DFT results

r²SCAN+rVV10 gives C in an interstitial position in alpha-germanium monotelluride (R3m) a nearest-neighbour distance dNN of C (neighbour: Ge), charge -2 of 2.03 angstrom.